DFT results

C14H12N2O4 (P-1), +1.6% biaxial strain parallel to (001) by r2SCAN+D3(BJ) (remark: doubtful: the cell may not be fully relaxed) → calculated E_gap 3.16 eV